Calculated properties

reaction Ir(EtCp)(cod)* → Ir(cyclo[C(CHCH3)CHCHCHCH])(cod)* + H* on Ir(211) precovered with 5.5 H per nm², 1.82 nm² cell, cod: 1,5-cyclooctadiene | RPBE//rev-vdW-DF2 (remark: an adsorbate's ring lies on the surface, and has nearly left its metal; the reactant is unbound in this method, so this means little) | activation barrier from the adsorbed reactant: 0.81 eV